DFT-r2SCAN gives Pd7Sn4Pb4 (Pm) an average distance between Sn and its 5 nearest neighbours of 2.773 Å and an average distance between Pb and its 5 nearest neighbours of 2.865 Å. DFT-PBEsol gives La₂Al₄Sn₃Si (No. 38) an average distance between Sn and its 5 nearest neighbours of 2.797 Å. DFT-PBEsol predicts that Ba₄Sn₂SiGe₉ (No. 8) has an average distance between Sn and its 5 nearest neighbours of 2.874 Å and an average distance between Si and its 5 nearest neighbours of 2.656 Å.